DFT results

In experiments on KH2PO4 (I-42d), the band gap is 7.0 eV (298 K). Within GW (G₀W₀@r2SCAN), ferroelectric KH$_{2}$PO$_{4}$ is found to have a calculated band gap E$_{g}$ of 9.29 eV.
Within r2SCAN, La$_{2}$WO$_{5}$ (space group P$\bar{1}$) is found to have a calculated band gap E$_{g}$ of 1.00 eV.
In experiments on RbF (Fm-3m), the band gap is 10.3 eV (rock salt, mostly low-temperature values). rock-salt RbF (space group Fm$\bar{3}$m) was studied in HSE06, where its calculated band gap E$_{g}$ equals 7.64 eV.
Within r2SCAN, BaZnSb$_{2}$ (space group I4/mmm) is found to have a cell volume per atom of 30.3 Å^3/atom.
Within r2SCANh, MnCoAs (space group F$\bar{4}$3m) is found to have a magnetic moment per atom of 0.02 μB per atom.
ordered ZnGa$_{0.5}$Al$_{0.5}$SbSe (space group P2$_{1}$) was studied in r2SCAN+rVV10, where its shear elastic modulus equals 31 GPa and its modulus of elasticity equals 78 GPa.
Mo2TcB2 (space group #65) was studied in r2SCAN, where its magnetic moment per atom equals 0.00 μB per atom.
SrMn$_{3}$HfN$_{5}$ (space group Cmcm) was studied in r2SCAN, where its magnetic moment per atom equals 0.00 μB per atom.
ScNbFe$_{3}$Al (space group R3m) was studied in r2SCAN, where its shear elastic modulus equals 77 GPa and its modulus of elasticity equals 193 GPa.
Ba$_{2}$Ni$_{2}$TeIO$_{12}$ (space group P312) was studied in r2SCAN+U (remark: the magnetic order is undecided), where its largest site-resolved magnetic moment equals 1.01 μB, its magnetic polarization J equals 0.04 T and its energy of the lowest non-ferromagnetic order relative to the ferromagnetic state equals 0.0 meV per magnetic atom.
Within r2SCAN, GaAlGeO5 (space group Pnnm) is found to have a formation energy from the elements of -2.29 eV/atom.
Within PBEsol, FeRuSi (space group Pnma) is found to have a formation energy from the elements of -0.42 eV/atom.
HfWO$_{4}$ (space group P$\bar{1}$) (spin polarisation off) was studied in r2SCAN, where its shear elastic modulus equals 100 GPa and its modulus of elasticity equals 261 GPa.
Within r2SCAN+rVV10, Ag$_{2}$Bi$_{4}$Se$_{7}$ (space group R$\bar{3}$m) is found to have a formation energy from the elements of -0.33 eV/atom.
As measured, MgSiO3 (Pnma) has a density of 4.1 g/cm³ (bridgmanite, GdFeO3-type perovskite). Within r2SCAN, bridgmanite (MgSiO3) (space group Pnma) is found to have a ρ of 4.10 g cm⁻³, an energy relative to the most stable decomposition products of 201 meV per atom and a cohesive energy of the solid of 5.85 eV/atom.
Within HSE06, Zn$_{2}$Be$_{3}$O$_{3}$Te$_{2}$ (space group P321) is found to have a calculated direct gap E$_{g}$^dir of 1.31 eV.
Within r2SCAN, ClF5 (space group I4) is found to have a ρ of 2.48 g cm⁻³, an energy relative to the most stable decomposition products of 5 meV per atom and a cohesive energy of the solid of 1.61 eV/atom.
Pd$_{4}$SnH$_{2}$ (space group C2) was studied in r2SCAN+DMFT at 600 K with a fixed double counting, paramagnetic, where its DMFT bandgap E$_{g}$ in the PM phase equals 0.0 eV, its DMFT mass renormalization equals 1.03, its DMFT-calculated electronic heat capacity coefficient per f.u. equals 2.7 mJ/(mol K²), its largest single-axis instantaneous local moment from dynamical mean-field theory equals 0.68 μB and its largest dynamically screened local magnetic moment along a single axis in the paramagnetic phase (DMFT) equals 0.01 μB.
Within r2SCAN, Li$_{4}$CoFeS$_{4}$ (space group Pm) is found to have a K$_{0}$ of 30 GPa.
ordered Cd$_{0.2}$Zn$_{0.8}$O (space group Cmc2$_{1}$) was studied in r2SCAN, where its formation energy from the elements equals -1.55 eV/atom.
Within r2SCAN, K5BaNb6O18 (space group P4/mmm) is found to have a cell volume per atom of 13.0 Å^3/atom.
MgGaAsPo (space group R3m) was studied in r2SCAN, where its ρ equals 5.41 g cm⁻³, its energy relative to the most stable decomposition products equals 171 meV per atom and its cohesive energy of the solid equals 2.84 eV/atom.
GdY$_{3}$RuI$_{5}$ (space group P4$_{2}$/nnm) was studied in r2SCAN, where its ρ equals 5.49 g cm⁻³, its energy relative to the most stable decomposition products equals 5 meV per atom and its cohesive energy of the solid equals 4.17 eV/atom.
CsCuGaAt$_{5}$ (space group P3) was studied in HSE06, where its calculated direct gap E$_{g}$^dir equals 1.85 eV.